Simulation summary

- Li3 Nb1 O8 (I-42m): LDA (remark: doubtful: it includes the strain energy of another functional's geometry) formation energy -1.66 eV/atom
- Cd4 S3 Se1 (P3m1): RPBE formation energy -0.63 eV/atom
- N2 Ta1 W1 (Cm): PBE (remark: doubtful: it includes the strain energy of another functional's geometry) formation energy -0.39 eV/atom
- Hf4Zr3N7 (R-3m): MACE-MPA-0 (machine-learned potential) formation energy -1.79 eV/atom
- alpha-BiFeO3: LAK (remark: doubtful: it includes the strain energy of another functional's geometry) formation energy -1.63 eV/atom
- Ruddlesden–Popper Sr3Co2O5Cl2: revTPSS (remark: doubtful: it includes the strain energy of another functional's geometry) formation energy -2.00 eV/atom
- Hf2 Ir1 Nb1 O8 (Cmm2): LDA formation energy -3.00 eV/atom
- CaCuOSe (Pmmm): LDA formation energy -1.16 eV/atom
- Ag2 Ga1 In1 Te4 (I-4): BLYP (remark: doubtful: it includes the strain energy of another functional's geometry) formation energy -0.19 eV/atom
- Au1 Cd1 Lu6 (Pm-3): LAK (remark: doubtful: it includes the strain energy of another functional's geometry) formation energy -0.11 eV/atom
- Au1 In4 (I4/mmm): PBEsol formation energy -0.06 eV/atom
- Ag2InScO4 (P-3m1): MACE-MPA-0 (machine-learned potential) formation energy -1.80 eV/atom
- Hf4 S7 Se1 (R3m): PBE formation energy -1.54 eV/atom
- P1 Sn2 (I41/amd): PBEsol formation energy 0.00 eV/atom
- WP2 (I4/mmm): PBE+D3(BJ) formation energy -0.14 eV/atom
- Ge2 La1 O8 Ta1 (I-4m2): PBEsol formation energy -2.39 eV/atom